Crystal; Space group; Case; Method; Result
Cd2P3I; C2/c; electrons; r2SCAN + SOC; "highest power factor over relaxation time (300 K) 7.0 ×10¹⁰ W/(m K² s); highest power factor over relaxation time (600 K) 22 ×10¹⁰ W/(m K² s); highest power factor over relaxation time (900 K) 41 ×10¹⁰ W/(m K² s)"
NaGeSbO5; C2/c; -; r²SCAN; "mean phonon frequency (Na) 179 cm-1; mean phonon frequency (Ge) 305 cm-1; mean phonon frequency (Sb) 246 cm-1; mean phonon frequency (O) 473 cm-1"